Calculated properties

Compound	Symmetry	Functional	Density of states at the Fermi level [per eV per atom]
Ba2AgBi3	Pmm2	r²SCAN+rVV10	0.34
Sc2Au	Pnma	r2SCAN	0.57
Hf2Ni2Rh4B	I4/mmm	r2SCAN	0.54
WMo3	Cmmm	r2SCAN	0.51
Ti4C2SbTe	P-6m2	r2SCAN	0.51
Ce2Ni3Si5	No. 72	r2SCAN	0.64
MnS8V3	No. 186	r2SCAN	0.12
B2Fe5NbTi2	No. 127	r2SCAN	0.42
Cu6NiPd2	No. 12	r2SCAN	0.36
AlHf2Ir3	No. 194	r2SCAN	0.66
BCa2Pt6	No. 225	r2SCAN	0.45
Co3SbSn5	No. 10	r2SCAN	0.45